{"formula": "cyclo[C(CH2CH3)(SiI3)CHCHCHCH]* on Co/Si-terminated CoSi2(110)", "xc": "rev-vdW-DF2", "shortest I-Co distance (adsorbate I, surface Co) [Å]": 2.69, "r_max(C–C), adsorbate-internal bonds [Å]": 1.53, "length of the C–Si bond in the adsorbed state [Å]": 1.94, "d_max(Si-I) within the adsorbate [Å]": 2.54}